Simulation summary

ordered Ba$_{0.5}$Ca$_{0.5}$ZrO$_{3}$ [P4/mmm] / PBEsol / electron band mass: 0.49 m_e
CdMnSe$_{2}$ [Pm], +2% biaxial strain in the (100) plane / LDA / electron band mass: 0.13 m_e
Hf$_{4}$SO$_{7}$ [P1], +1% uniaxial strain along [010] / LDA (remark: doubtful) / electron band mass: 1.63 m_e
vacancy-ordered double perovskite Cs$_{2}$TeCl$_{6}$ [Fm-3m] / LDA / electron band mass: 0.68 m_e
ordered Ba$_{0.5}$Ca$_{0.5}$TiO$_{3}$ [Amm2] / r2SCAN / electron band mass: 0.72 m_e
SrO$_{2}$ [I4/mmm] / r2SCAN / electron band mass: 0.59 m_e
ordered ZnS$_{0.5}$Se$_{0.5}$ [P3m1], +2% biaxial strain in the (0001) plane / mBJ / electron band mass: 0.24 m_e
PbO, 2D sheet, -1.2% uniaxial strain in its plane, at right angles to a shortest lattice vector / r2SCAN / electron band mass: 0.40 m_e
ordered CdS$_{0.8}$Se$_{0.2}$ [R3m] / vdW-DF-C09 / electron band mass: 0.10 m_e
NaBiTi$_{2}$O$_{6}$ [P4mm], +1.5% biaxial strain in the (001) plane, other dimensions held / r2SCAN (remark: doubtful) / electron band mass: 0.90 m_e
GeSi3 [P3m1] / PBE / electron band mass: 0.28 m_e
Pb$_{2}$Se$_{2}$VO$_{8}$Cl [P2$_{1}$] / r2SCAN (remark: doubtful) / electron band mass: 1.89 m_e